Computed values

Compound & System & Theory & Remark & log10 of the uptake rate on Ru(0001) over that on hydroxylated SiC at 150 °C & log10 of the uptake rate on Ru(0001) over that on hydroxylated SiC at 250 °C & log10 of the uptake rate on Ru(0001) over that on hydroxylated SiC at 350 °C \\
\hline
bare Ru(0001) versus 4H-SiC(0001), with one OH on each top Si atom & initial uptake of bis(ethylcyclopentadienyl)ruthenium after the inhibitor (dimethylamino)trimethylsilane (100 Pa; a layer with a one-molecule gap in each cell wherever it stays), under 10 Pa of precursor & transition-state theory on optB88-vdW//r2SCAN+rVV10 (no better than guessing on published processes) & r2SCAN+rVV10 missed its lab check on sticking probabilities; first steps on ideal surfaces, not a film's selectivity; this approach missed its lab check on selectivity; uptake on Ru(0001) may be too high; uptake on hydroxylated SiC may be too high & 26.8 & 22.9 & 20.2 \\